Simulation summary

Formula	System	Functional	Remark	E_B(O 1s) − ⟨E_B(O 1s, defect-free film)⟩ [eV]
amorphous InGaZnO4 cooled from the melt at 3 K/ps	O atom (neighbours Zn at 1.84 Å (which has 4 O), Ga at 1.88 Å (5 O), In at 2.14 Å (6 O); 2.32 Å from the defect) at an O vacancy (charge 0; the missing O was bonded to 1 In, 1 Ga and 2 Zn; nearest metals Ga at 1.6 Å, Zn at 1.9 Å, Zn at 2.5 Å, In at 2.5 Å and Ga at 3.5 Å)	HSE06 ΔSCF on r2SCAN geometries	not checked against measurements; a learned potential made the glass	-0.77